Ba2TlSbO6 (I4/m, tetragonal) by PBEsol (remark: without LO-TO splitting) => maximum zone-center phonon frequency (no LO-TO splitting) 671 cm^-1